DFT results

Formula, Symmetry, Case, Functional, Calculated widest gap near the Fermi level [eV], Calculated gap between filled and empty levels [eV], lab value
ordered Ba0.25Sr0.75F2, Pm-3m, -, HSE06@PBE, 8.650, 8.650, -
low quartz (silica), -, "Ga(Si) center, 11.1% Ga", LAK, 5.816, 0.000, "undoped SiO2 (hexagonal, P3121): band gap = 8.9 eV (direct)"